Crystal	Case	Functional	Remark	TS energy vs. gas-phase reactant [eV]
elementary step CH₃CH₂OH* → CH₃CHOH* + H* on PF₃-covered Mo(110) with 3.6 preadsorbed PF₃ per nm²	cell cross-section 1.12 nm^2	rev-vdW-DF2	this method missed its lab check on clean surfaces' barriers; any barrier to entering the layer is left out	-0.51
elementary step CH₃CH₂OH* → CH₃CH₂O* + H* on CH₃-covered Ru(0001) with 5.9 preadsorbed CH₃ per nm²	cell cross-section 1.02 nm^2	rev-vdW-DF2	this method missed its lab check on clean surfaces' barriers; any barrier to entering the layer is left out	0.20